Computed values

| formula | symmetry | case | functional | mean nearest-neighbour distance [Å] | shortest center-to-vertex distance in the Sn coordination polyhedron [Å] | distance from Sn to its farthest first-shell neighbor [Å] |
|---|---|---|---|---|---|---|
| Ca₂SnF₈ | C2/m | [010]–[001] shear strain: +0.75% | r²SCAN | 2.066 | 1.936 | 1.991 |